Computed values

Ag (space group Fm-3m), free-standing 1.55 nm diameter [100] nanowire, 45 atoms per repeat
functional: RPBE on rescaled r2SCAN geometries
remark: this method missed its lab check on elements' work functions
work function: 4.00 eV